Simulation summary

According to transition-state theory on HSE06-D3(BJ)//r²SCAN+rVV10, SnCl4 adsorbed on dehydrated a-SiO2 (1.4 free OH nm⁻², strained and exposed Si) (1.45 nm² of surface per supercell) (remark: not checked against measurements; one patch of a glass that a learned potential made; the slab has a lower form) has an Arrhenius Ea for molecular desorption at 250 °C of 0.85 eV, a log10 of the molecular desorption rate constant in s⁻¹ at 150 °C of 6.8, a log10 of the molecular desorption rate constant in s⁻¹ at 250 °C of 8.7, a log10 of the molecular desorption rate constant in s⁻¹ at 350 °C of 10.0 and a log10 of the molecular desorption rate constant in s⁻¹ at 450 °C of 10.9.